With rVV10, we obtain for C5H8O3S2 (P2_1/c) (at 2 GPa) a calculated minimum direct band gap of 2.731 eV. With HSE06, we obtain for Hg2Zn3Se4Te (R3m) (at 4 GPa) a calculated minimum direct band gap of 0.808 eV.